Calculations on BiCd2ZrO6 in R3 with DFT-r2SCAN yield a net magnetic moment μ of 0.09 μ_B/atom.
Calculations on Mn3Fe intermetallic in P4/mmm with DFT-r2SCAN yield a net magnetic moment μ of 1.54 μ_B/atom.
With r2SCAN+U, we obtain for manganese iron oxide (Mn4FeO8) in C2/m a net magnetic moment μ of 0.77 μ_B/atom.
Calculations on Cr2GeVSe6 in R3 with DFT-r2SCAN yield a net magnetic moment μ of 0.76 μ_B/atom.
With DFT-r2SCAN, we obtain for Ta8Co intermetallic in I4/mmm a net magnetic moment μ of 0.04 μ_B/atom.
With r2SCAN+U+rVV10, we obtain for K2WBr6 in I4/m a net magnetic moment μ of 0.00 μ_B/atom.
With DFT-r2SCAN, we obtain for VRh6Ga5 in Cmmm a net magnetic moment μ of 0.00 μ_B/atom.
With r2SCAN+U, we obtain for Li2MnCrF6 in P1 a net magnetic moment μ of 0.10 μ_B/atom.
Calculations on VRh2Pd intermetallic in P4/mmm with DFT-r2SCAN yield a net magnetic moment μ of 0.00 μ_B/atom.
With r2SCAN+rVV10, we obtain for lanthanum tin arsenide (La4SnAs2) in I-42d a net magnetic moment μ of 0.08 μ_B/atom.
Calculations on FePd5Se in P4/mmm with DFT-r2SCAN yield a net magnetic moment μ of 0.00 μ_B/atom.
Calculations on Cu1 H2 O6 Pb1 S1 in P21/m with r2SCAN+rVV10 yield a net magnetic moment μ of 0.09 μ_B/atom.
With DFT-r2SCAN, we obtain for molybdenum iron silicide (Mo4Fe2Si5) in Ibam a net magnetic moment μ of 0.00 μ_B/atom.
Calculations on Hf1 Mn1 O12 S3 in R3c with r2SCAN+U yield a net magnetic moment μ of 0.00 μ_B/atom.
With DFT-r2SCAN, we obtain for ordered FeAs0.5P0.5 in Pmc21 a net magnetic moment μ of 0.00 μ_B/atom.
Calculations on MnPd2Cu in Fm-3m with DFT-r2SCAN yield a net magnetic moment μ of 1.16 μ_B/atom.
Calculations on Ti2NiAl intermetallic in P4/mmm with DFT-r2SCAN yield a net magnetic moment μ of 0.04 μ_B/atom.
With r2SCAN+rVV10, we obtain for PbYb2Se4 in Pnma a net magnetic moment μ of 0.00 μ_B/atom.
With r2SCAN+rVV10, we obtain for potassium sodium manganese selenide (KNaMnSe3) in P-1 a net magnetic moment μ of 0.50 μ_B/atom.
Calculations on yttrium magnesium carbide (Y2MgC) in P63/mmc with DFT-r2SCAN yield a net magnetic moment μ of 0.00 μ_B/atom.
Calculations on ScZr5Zn4 intermetallic in P4/mmm with DFT-r2SCAN yield a net magnetic moment μ of 0.08 μ_B/atom.
With DFT-r2SCAN, we obtain for As1 F8 K2 in C2/m a net magnetic moment μ of 0.09 μ_B/atom.
Calculations on Eu1 Ge1 K1 S4 in P21 with r2SCAN+rVV10 yield a net magnetic moment μ of 0.86 μ_B/atom.
Calculations on Ba3CaCuSi6O17 in Ama2 with r2SCAN+U yield a net magnetic moment μ of 0.04 μ_B/atom.